First-principles data

At the DFT (r2SCAN) level, EuAcPd4 [F-43m] shows a net magnetic moment μ of 1.20 μB/atom.

According to DFT (r2SCAN), intermetallic TiFe4Pd [F-43m] has a net magnetic moment μ of 1.54 μB/atom.

According to r2SCAN+U, SrNiPuO6 [C2/c] has a net magnetic moment μ of 0.00 μB/atom.

According to r2SCAN+rVV10, Mo2NbSe2S4 [R3m] has a net magnetic moment μ of 0.00 μB/atom.

At the DFT (r2SCAN) level, SrFeGa4 [Pmma] shows a net magnetic moment μ of 0.00 μB/atom.

At the r2SCAN+U level, MgInCrO4 (magnesium indium chromium oxide) [P4122] shows a net magnetic moment μ of 0.00 μB/atom.

At the DFT (r2SCAN) level, Ba4AlIr2O10 (barium aluminum iridium oxide) [Cmc21] shows a net magnetic moment μ of 0.00 μB/atom.

According to DFT (r2SCAN), Mg2NiCr3S8 [R-3m] has a net magnetic moment μ of 0.57 μB/atom.

At the DFT (r2SCAN) level, Ba2SrRhO6 (barium strontium rhodium oxide) [C2/m] shows a net magnetic moment μ of 0.00 μB/atom.

At the DFT (r2SCAN) level, Li2Tl3NpS6 [C2/m] shows a net magnetic moment μ of 0.00 μB/atom.

According to DFT (r2SCAN), intermetallic TaMnCo [Imma] has a net magnetic moment μ of 1.07 μB/atom.

According to r2SCAN+U, ULiSiO5 [C2/c] has a net magnetic moment μ of 0.00 μB/atom.

At the r2SCAN+rVV10 level, GdCl3 (gadolinium chloride) [Cmcm] shows a net magnetic moment μ of 1.75 μB/atom. In the lab, GdCl3 (P63/m) shows a saturation moment per atom of 1.75 μB.

According to DFT (r2SCAN), intermetallic ZrTi2Sn [Cmcm] has a net magnetic moment μ of 0.00 μB/atom.

According to DFT (r2SCAN), Mo2CrSi (molybdenum chromium silicide) [Ama2] has a net magnetic moment μ of 0.00 μB/atom.

At the DFT (r2SCAN) level, SrFe2Al9 [P6/mmm] shows a net magnetic moment μ of 0.00 μB/atom.